DFT results

| Crystal | Space group | Case | Method | Result |
|---|---|---|---|---|
| Mg3Zn5S4Se4 | #6 | +0.75% uniaxial strain along [010] | MACE-MPA-0 (machine-learned potential) | elastic strain energy 0.264 meV atom⁻¹; σ (uniaxial, tension positive) 0.483 GPa |
| Hf3NbO8 | P-4m2 | +0.8% biaxial strain in the (110) plane | PBE | elastic strain energy 1.405 meV atom⁻¹; ⟨σ∥⟩ (tension positive) 2.811 GPa |
| antiperovskite Ca3SnO | - | +4.5% shear strain between [001] and [110] | PBEsol | elastic strain energy 7.344 meV atom⁻¹; shear stress component 2.424 GPa |
| InGaN2 | P3m1 | +4.5% biaxial strain in the (0001) plane, other dimensions held | PBEsol | elastic strain energy 53.03 meV atom⁻¹; ⟨σ∥⟩ (tension positive) 12.97 GPa |
| Sc3Ga5BAl3N12 | #157 | -2% biaxial strain in the (10-10) plane | r2SCAN | elastic strain energy 10.12 meV atom⁻¹; ⟨σ∥⟩ (tension positive) -7.113 GPa |
| Ti2NBr | #187 | +2% biaxial strain in the (0001) plane, other dimensions held | PET-OMat-S (machine-learned potential) | elastic strain energy 11.07 meV atom⁻¹; ⟨σ∥⟩ (tension positive) 6.138 GPa |
| beta-Si3N4 | - | +1% uniaxial strain along [0001] | SevenNet-0 (machine-learned potential) | elastic strain energy 1.378 meV atom⁻¹; σ (uniaxial, tension positive) 4.154 GPa |
| Zr2PbSiO8 | I-4m2 | +1.6% uniaxial strain along [001] | PET-MAD-S 1.6 (machine-learned potential) | elastic strain energy 3.246 meV atom⁻¹; σ (uniaxial, tension positive) 5.193 GPa |
| Ti4HfCN4 | #160 | -2.25% biaxial strain in the (0001) plane | PET-OMat-S (machine-learned potential) | elastic strain energy 15.99 meV atom⁻¹; ⟨σ∥⟩ (tension positive) -11.43 GPa |
| cubic SrTiO3 | Pm-3m | +1% biaxial strain in the (001) plane | PBE | elastic strain energy 2.571 meV atom⁻¹; ⟨σ∥⟩ (tension positive) 3.285 GPa |
| CoB | Pnma | -2.25% biaxial strain in the (001) plane, other dimensions held | CHGNet 0.3.0 (machine-learned potential) | elastic strain energy 16.69 meV atom⁻¹; ⟨σ∥⟩ (tension positive) -17.27 GPa |
| Li2PdO2 | #71 | -2.25% uniaxial strain along [010] | r2SCAN+rVV10 | elastic strain energy 2.544 meV atom⁻¹; σ (uniaxial, tension positive) -3.180 GPa |
| Ni4AgAuSn2 | #123 | +0.75% biaxial strain in the (001) plane | MACE-MPA-0 (machine-learned potential) | elastic strain energy 0.242 meV atom⁻¹; ⟨σ∥⟩ (tension positive) 0.360 GPa |
| Ti2N2O | Cmc21 | -3% uniaxial strain along [001] | PBE | elastic strain energy 4.106 meV atom⁻¹; σ (uniaxial, tension positive) -2.348 GPa |
| altaite (PbTe) | - | +2% uniaxial strain along [001], other dimensions held | optB88-vdW | elastic strain energy 4.212 meV atom⁻¹; σ (uniaxial, tension positive) 1.751 GPa |
| WMo | #67 | +0.8% biaxial strain in the (001) plane | SevenNet-0 (machine-learned potential) | elastic strain energy 0.990 meV atom⁻¹; ⟨σ∥⟩ (tension positive) 1.144 GPa |
| GaSe | - | sheet, +1.2% biaxial strain in its plane | r2SCAN | elastic strain energy 2.472 meV atom⁻¹; avg. in-plane σ2D (tension > 0) 1.188 N/m |
| YSc4N5 | #166 | -0.8% biaxial strain in the (10-10) plane | PBEsol | elastic strain energy 2.377 meV atom⁻¹; ⟨σ∥⟩ (tension positive) -3.761 GPa |
| P-AuBr | - | -1.6% biaxial strain in the (001) plane | PBE+D3(BJ) | elastic strain energy 1.455 meV atom⁻¹; ⟨σ∥⟩ (tension positive) -0.537 GPa |
| TiSiO4 | #187 | +3% uniaxial strain along [1-100], other dimensions held | rigid-ion Morse (force field) | elastic strain energy 8.638 meV atom⁻¹; σ (uniaxial, tension positive) 4.592 GPa |
| MgCd5S3Te3 | #6 | +1.2% biaxial strain in the (001) plane | PET-OMat-S (machine-learned potential) | elastic strain energy 2.157 meV atom⁻¹; ⟨σ∥⟩ (tension positive) 0.916 GPa |
| PtNiSi2 | #26 | +2.4% uniaxial strain along [010] | CHGNet 0.3.0 (machine-learned potential) | elastic strain energy 0.964 meV atom⁻¹; σ (uniaxial, tension positive) 0.772 GPa |
| NaBiSSe | #109 | -0.5% biaxial strain in the (110) plane | PET-OMAD-S+D3(BJ) (machine-learned potential) | elastic strain energy 0.310 meV atom⁻¹; ⟨σ∥⟩ (tension positive) -0.435 GPa |
| Ga5Al3Se8 | P3m1 | +2% biaxial strain in the (0001) plane | PET-OMat-S+D3(BJ) (machine-learned potential) | elastic strain energy 6.584 meV atom⁻¹; ⟨σ∥⟩ (tension positive) 2.083 GPa |
| Sn3Ge3N8 | #146 | -2.4% biaxial strain in the (0001) plane, other dimensions held | PET-OMat-S (machine-learned potential) | elastic strain energy 13.24 meV atom⁻¹; ⟨σ∥⟩ (tension positive) -6.649 GPa |
| GeSi2O6 | #21 | -0.5% biaxial strain in the (001) plane | rigid-ion Morse (force field) | elastic strain energy 0.303 meV atom⁻¹; ⟨σ∥⟩ (tension positive) -0.656 GPa |
| Al2SeS | #31 | -1.6% uniaxial strain along [100] | PBE | elastic strain energy 1.730 meV atom⁻¹; σ (uniaxial, tension positive) -1.346 GPa |
| W3MoO12 | Pmm2 | -1.5% uniaxial strain along [010] | PBEsol | elastic strain energy 2.148 meV atom⁻¹; σ (uniaxial, tension positive) -3.275 GPa |
| Zn2GaAl3O8 | #8 | -1.5% biaxial strain in the (010) plane | MACE-MPA-0 (machine-learned potential) | elastic strain energy 3.903 meV atom⁻¹; ⟨σ∥⟩ (tension positive) -4.024 GPa |
| CuFePt2F12 | P-1 | -0.75% uniaxial strain along [100] | MACE-MPA-0 (machine-learned potential) | elastic strain energy 0.096 meV atom⁻¹; σ (uniaxial, tension positive) -0.295 GPa |
| Sr5Bi3 | P63/mcm | +1.5% uniaxial strain along [11-20], other dimensions held | PET-OMat-S (machine-learned potential) | elastic strain energy 1.757 meV atom⁻¹; σ (uniaxial, tension positive) 0.936 GPa |
| dhcp Al | P63/mmc | +3% biaxial strain in the (0001) plane | MEAM (force field) | elastic strain energy 11.21 meV atom⁻¹; ⟨σ∥⟩ (tension positive) 3.351 GPa |